Computed values

Task: estimate the r²SCAN result for Sn8Se7S [Cm, no. 8] (remark: doubtful: it includes the strain energy of another functional's geometry).
Answer: enthalpy of mixing ΔH_mix from the Pnma end members SnS and SnSe 1.548 meV/atom

Q: What does LDA give for Sn8Se5S3 [Cm, no. 8] (remark: doubtful: it includes the strain energy of another functional's geometry)?
A: The enthalpy of mixing ΔH_mix from the Pnma end members SnS and SnSe is 8.054 meV/atom.

Q: What does r²SCAN give for Sn8Se3S5 [Cm] (remark: doubtful: it includes the strain energy of another functional's geometry)?
A: The enthalpy of mixing ΔH_mix from the Pnma end members SnS and SnSe is 4.393 meV/atom.